## Pt2STe2Se in P3m1
SevenNet-0 (machine-learned potential) results
remark: doubtful: it includes the strain energy of another functional's geometry
Pt$_{2}$SSe$_{3}$–Pt$_{2}$STe$_{3}$ mixing energy (P3m1 endmembers as reference): 19.66 meV atom⁻¹